At the r2SCAN level, rock-salt CaTe (Fm$\bar{3}$m) shows a net magnetization of 0.0 μB/atom.
At the r2SCAN+rVV10 level, K3SbS4 (Fmm2) shows a net magnetization of 0.0 μB/atom.
According to r2SCAN, B$_4$CTa$_2$V (R$\bar{3}$m) has a net magnetization of 0.0 μB/atom.
According to r2SCAN+rVV10, BaIn$_2$Se (P4/mmm) has a net magnetization of 0.0 μB/atom.